Simulation summary

With r²SCAN with HSE06 band edges, we obtain for a palladium interstitial (Pd_i) in HZO (P21) (atomically ordered alloy, growth limit most favourable to defect formation, palladium chemical potential of 0 eV measured from the element) (remark: a lower state may be missing; an unsure finite-size correction; not checked against measurements) an E_form at the VBM (q = +4) of -2.48 eV.
Calculations on an In atom (with a share of the trapped electrons; neighbours O at 2.13, 2.13 and 2.18 Å; nearest metal Ga at 2.65 Å; 3.42 Å from the defect) at interstitial H (charge -1; as a hydroxyl; nearest metals Zn at 2.5 Å, Zn at 2.7 Å, Zn at 2.8 Å, Zn at 2.8 Å and Ga at 3.0 Å) in non-crystalline In–Ga–Zn oxide with [In]:[Ga]:[Zn] = 1:1:4 with DFT (r2SCAN) (remark: a learned potential made the glass; metals trap two of the electrons, and in HSE06 such forms are almost never as stable as charge +1) yield a Δn_s in the atomic sphere relative to the same atom without the defect of 0.14.
With DFT (PBEsol), we obtain for a step kink (step edge ∥ [1-11]) on the (110) surface of tantalum (Im-3m) (Ta atom with coordination number 11 (cutoff 3.41 Å) on the unreconstructed (17 14 -5) vicinal surface, kink spacing 12.3 Å, terrace width 9.6 Å) a displacement u_⊥ from the bulk lattice site (normal to the vicinal plane, positive outwards) of -0.02 Å, a mean bond-length relaxation (d − d_bulk)/d_bulk of -0.7 % and a mean energy of the filled d states (E_F set to zero) of -1.61 eV.
Calculations on an O atom (bonded to 2 In and 1 Ga; 3.32 Å from the defect) at an O vacancy holding one H (charge +1; as H on metal; the missing O was bonded to 1 In and 3 Zn; nearest metals Zn at 1.9 Å, Zn at 2.3 Å, Zn at 2.5 Å, In at 2.8 Å and Zn at 3.8 Å) in non-crystalline In–Ga–Zn oxide with [In]:[Ga]:[Zn] = 2:1:2 with LAK on r²SCAN geometries (remark: such values missed their lab check; a learned potential made the glass) yield a NQCC C_Q for ¹⁷O of 4.12 MHz.
With DFT (r2SCAN), we obtain for an added helium atom in amorphous Ti35Si22N43 (in one cell, at the highest saddle of the easiest endless path, with nearby atoms N 1.99, Ti 1.99, N 2.03, Ti 2.30, Ti 2.43 Å away) (remark: a learned potential made the glass) an imaginary mode frequency of He, lowest of three, host atoms frozen of 231 cm⁻¹, a He vibrational frequency (host atoms fixed, middle of three modes) of 447 cm⁻¹ and a highest of the three He vibrational frequencies with host atoms fixed of 887 cm⁻¹.
With r²SCAN+rVV10, we obtain for the reaction HI(g) → I(surface) + 1/2 H2(g) on initially bare Rh(100), after adsorbing 3.5 I per nm² (1.15 nm² cell) (remark: this method missed its lab check; its electronic state is in doubt; r2SCAN+rVV10's magnetism here may be an artefact) a mean reaction energy between zero coverage and this coverage of -2.96 eV.
With DFT (r2SCAN), we obtain for lithium fluoride (Fm-3m) (tensile axis ∥ [111], all other σ_ij = 0) a transverse strain perpendicular to the loading direction and to [1-10] at 15% tensile strain of -0.9 %.
Calculations on one impact of a neutral 50 eV Ar atom on fluorinated monoclinic HfO2(-111) at a coverage of 18.3 F nm⁻² (incident along the normal, on a line that passes 1.88 Å from F 1.8 Å above the top and 1.18 Å from F 1.2 Å above the top, slab at 0 K) with DFT (r2SCAN) (remark: not checked against measurements; one trajectory, not a mean) yield a net energy change of the relaxed slab plus any departed species at rest, relative to the pristine slab and the free projectile of 6.59 eV.
Calculations on ZnTe (space group F-43m) doped with As to 1.1×10²¹ cm⁻³ (6.25% substitution of Te) (periodic doping, neutral charge state, lattice vectors held at pristine r2SCAN+rVV10 values, SOC off) with TASK on r²SCAN geometries (remark: not checked against measurements) yield a M_rms·V_cell for dopant scattering of holes (q = 0.73 Å⁻¹, states 0.23 eV from E_v) of 75 eV Å³.
With LAK with a full core hole on r²SCAN geometries, we obtain for an O atom (of a hydroxyl; neighbours Ga at 1.84 Å (which has 4 O), Zn at 1.89 Å (4 O); H at 0.987 Å; 0.99 Å from the defect) at interstitial H (charge +1; as a hydroxyl; nearest metals Zn at 2.4 Å, Ga at 2.5 Å, Ga at 2.8 Å, Ga at 2.8 Å and Ga at 2.9 Å) in Ga-Zn-O in the amorphous phase (Ga:Zn at. ratio 2:1) (smeared by 1 eV, energy axis anchored to the peak position measured for ZnO) (remark: not checked against measurements; a learned potential made the glass; includes a lasting rearrangement of the glass) an absolute height of the 1st of 2 peaks in the oxygen K-edge absorption spectrum of 1.21 Mb and an O K-edge XAS intensity at the top of peak 2 of 2 (as a cross section) of 1.33 Mb.
With harmonic transition-state theory on optB88-vdW//rev-vdW-DF2, we obtain for Ru(CO)5* → Ru(CO)4* + CO* on Ru(0001) (remark: the same calculation in rev-vdW-DF2 missed its lab check on barriers; it probably has a faster way to split) a common logarithm of the reaction probability per molecule striking the surface from the gas at 300 °C of 0.0.
With transition-state theory with Eckart tunneling on PW6B95-D3(BJ)//ωB97X-D3(BJ), we obtain for the gas-phase oxidative addition TaHCp2 + CH4 → TaH2(CH3)Cp2 (remark: the same calculation in ωB97M-V missed its lab check on rates; needs a change of spin, so may be far slower; may be far slower at low pressure; strong spin-orbit coupling is left out) a log10 of the singlet-channel high-pressure limiting rate coefficient in cm³ molecule⁻¹ s⁻¹ at 100 °C of -17.6, a log10 of the singlet-channel high-pressure limiting rate coefficient in cm³ molecule⁻¹ s⁻¹ at 200 °C of -16.9, a log10 of the singlet-channel high-pressure limiting rate coefficient in cm³ molecule⁻¹ s⁻¹ at 300 °C of -16.3 and a log10 of the singlet-channel high-pressure limiting rate coefficient in cm³ molecule⁻¹ s⁻¹ at 400 °C of -15.9.
With r²SCAN+rVV10, we obtain for the reaction P=O + H2 → P(H)-OH of one molecule with one P=O bond in Si32P4O74 model of phosphosilicate glass with one phosphorus atom per eight silicon atoms (at one 1.45 Å bond picked as typical, with the attacked P bonded to O at 1.45, O at 1.55, O at 1.58 and O at 1.58 Å, and the double bond's O to 1 P, in the product) (remark: the glass is a bond-switching model) a distance between the attacked P and the O of the double bond of 1.59 Å, a r(P_attacked–H_mol) for the molecule's attacking atom of 1.42 Å, a H(attacking)–H(transferred) distance of 2.08 Å and a double-bond-O to transferred-H distance of 0.98 Å.
With DFT (PBEsol), we obtain for dinickel silicide (Pnma) (Co2Si structure with b < a < c, sheared on the (010) plane in the [001] direction, remaining stresses relaxed to zero) (remark: the same calculation in r2SCAN missed its lab check) a theoretical strength in shear τ_th (first local maximum of the Cauchy stress) of 6.20 GPa.
Calculations on chromium diffusion by exchange with a vacancy in zirconium disilicide (Cmcm) (Zr-site substitution with a V_Zr partner, c < a < b setting) with optB86b-vdW on r²SCAN geometries yield a Cr magnetic moment in the lowest-energy configuration of 1.65 μB.
With DFT (r2SCAN), we obtain for cubic SrTiO3 (Pm-3m) with a 1.23% H fraction on the O sublattice (6.2×10²⁰ cm⁻³) (regularly spaced neutral dopants, constrained to the pristine r2SCAN cell) (remark: the same calculation in HSE06 missed its lab check) a change in the electron optical mass on including SOC (rigid bands of the undoped host filled with as many electrons) of 2 %.
Calculations on Co substituting for Al at the coincidence interface of Al-terminated θ-CuAl2(001) with O-terminated α-quartz SiO2(0001) (most stable site, one solute atom per 1.08 nm², matched at 3:5 surface cells, rotated by 15°, SiO2 strained by 3.5% and -0.4%) with DFT (r2SCAN) (remark: an idealized interface, with no sites tried inside the SiO2; the partner has distorted) yield a minimum Co-Al distance from the solute of 2.32 Å, a minimum Co-Cu distance from the solute of 2.39 Å, a Hirshfeld-partitioned magnetic moment of solute Co of 0.00 μB and a Voronoi atomic volume of segregated Co of 13.1 Å³.
Calculations on a C atom (in C2H5Zn; bonded to 3 H and C) of the adsorbed product of the step ZnEt2 → ZnEt* + Et* on unfunctionalized (10-10) face of ZnO in the wurtzite structure (surface concentration Γ = 0.75 nm⁻²) with r²SCAN ΔSCF on r²SCAN+rVV10 geometries (remark: not checked against measurements; the product may have lower forms) yield a C 1s core-level shift (CLS) relative to C bonded to 3 H and C in gas-phase ZnEt2 of -0.32 eV, an initial-state part of the C 1s shift (relative to C bonded to 3 H and C in gaseous ZnEt2) of 1.08 eV and a screening part of the C 1s XPS binding-energy shift relative to C bonded to 3 H and one C in gas-phase DEZ of -1.40 eV.
With rev-vdW-DF2, we obtain for the reaction Ni(CH2CHCH2)2* → Ni(CH2CHCH2)* + CH2CHCH2* on Ni/Si-terminated NiSi(111) precovered with 5.2 I per nm² (1.16 nm² cell) (remark: the saddle has no imaginary mode on a rigid slab; the surface itself rearranges) a nickel-carbon distance in the activated complex (bond being broken) of 2.85 Å, a net Bader charge on the adsorbate in the activated complex of -1.23 e and an E_ZPE(TS) − E_ZPE(IS) of -0.03 eV.
Calculations on an O atom (of a hydroxyl; neighbours In at 2.09 Å (which has 7 O), In at 2.19 Å (6 O), In at 2.36 Å (6 O); H at 1.006 Å; 1.01 Å from the defect) at interstitial H (charge +1; as a hydroxyl; nearest metals In at 2.3 Å, In at 2.5 Å, In at 2.8 Å, In at 2.8 Å and In at 2.8 Å) in In-Ga-O in the amorphous phase (In:Ga at. ratio 2:1) (smeared by 1 eV, energy axis anchored to the peak position measured for ZnO) with r²SCAN with a full core hole (remark: not checked against measurements; a learned potential made the glass) yield an absolute height of the 1st of 3 peaks in the oxygen K-edge absorption spectrum of 0.68 Mb, an O K-edge XAS intensity at the top of peak 2 of 3 (as a cross section) of 1.30 Mb and a photoabsorption cross-section σ at the 3rd of 3 O K-edge peaks of 1.32 Mb.
Calculations on a regular Al-O bond near the interface of Al2O3 on Ge(001) (0.9 Å into the amorphous Al2O3 from interface 1, the upper (001) face of Ge against Al2O3, total charge 0, reaction: Al-O + HF → Al-F + H-O) with r²SCAN + transition-state theory with a kT/h prefactor (remark: one path at one site in one model; a route with other bond changes is lower; not checked against measurements) yield a base-10 logarithm of the zero-point-corrected forward rate in s⁻¹ at 125 °C of 1.1 and a base-10 logarithm of the zero-point-corrected forward rate in s⁻¹ at 400 °C of 6.2.
With LAK on r²SCAN geometries, we obtain for an O atom (bonded to 2 In and 1 Ga; 2.81 Å from the defect) at an O vacancy holding one H (charge -1; as H on metal; the missing O was bonded to 2 In, 1 Ga and 1 Zn; nearest metals In at 2.1 Å, Zn at 2.1 Å, Ga at 2.3 Å, In at 2.9 Å and Ga at 3.4 Å) in non-crystalline In–Ga–Zn oxide with [In]:[Ga]:[Zn] = 2:3:1 (remark: such values missed their lab check; a learned potential made the glass; it may ionize in a larger cell; metals trap two of the electrons, and in HSE06 such forms are almost never as stable as charge +1) a NQCC C_Q for ¹⁷O of 4.93 MHz.
With hybrid DFT (HSE06), we obtain for Br on O's site in rhombohedral LaAlO3 (R-3c) (remark: this charge state isn't settled) a shortest Br–Al bond length, q = +1 of 2.28 Å, a Δr(Br) from the lattice site, q = +1 of 0.13 Å, a shortest Br–Al bond length, q = -1 of 2.26 Å and a Δr(Br) from the lattice site, q = -1 of 0.18 Å.
Calculations on an O atom (neighbours Ga at 1.96 Å (which has 4 O), Zn at 2.02 Å (4 O), Ga at 2.07 Å (4 O), Zn at 2.10 Å (4 O); 2.48 Å from the defect) at an O vacancy (charge +2; the missing O was bonded to 1 Ga and 3 Zn; nearest metals Ga at 2.1 Å, Zn at 2.3 Å, Zn at 2.4 Å, Zn at 2.5 Å and Zn at 3.2 Å) in Ga-Zn-O in the amorphous phase (Ga:Zn at. ratio 1:2) (smeared by 1 eV, energy axis anchored to the peak position measured for ZnO) with r²SCAN with half a core hole (remark: not checked against measurements; a learned potential made the glass) yield an absolute height of the 1st of 3 peaks in the oxygen K-edge absorption spectrum of 1.13 Mb, an O K-edge XAS intensity at the top of peak 2 of 3 (as a cross section) of 1.32 Mb and a photoabsorption cross-section σ at the 3rd of 3 O K-edge peaks of 0.56 Mb.